Simulation summary

DFT (r2SCAN) run on trigonal Mg2SeTe (P3m1, trigonal), pressure: 6 GPa finished: computed direct gap Eg,dir = 2.680 eV
DFT (r2SCAN) run on rhombohedral CdB2GeO6 (R-3, rhombohedral) (remark: without LO-TO splitting) finished: highest phonon wavenumber at q = 0 (without LO–TO splitting) = 1246 cm^-1